Computed values

* monoclinic hafnium(IV) oxide, Ru in an interstitial position, charge-state-specific ground-state geometry: DD-r²SCAN (remark: the supercell may bias an open shell's anisotropy; not checked against measurements) slope of the formation energy with tensile biaxial strain in the (001) plane (charge +1, Fermi level at the valence band top) -158 meV/%, slope of the formation energy with tensile strain under uniaxial stress along [100] (charge +1, Fermi level at the valence band top) -74 meV/%
* sapphire (aluminum(III) oxide), Mn on the Al site, charge-state-specific ground-state geometry: DD-r²SCAN (remark: the supercell may bias an open shell's anisotropy; not checked against measurements) slope of the formation energy with tensile biaxial strain in the (001) plane (charge +1, Fermi level at the valence band top) 52 meV/%, slope of the formation energy with tensile strain under uniaxial stress along [100] (charge +1, Fermi level at the valence band top) 18 meV/%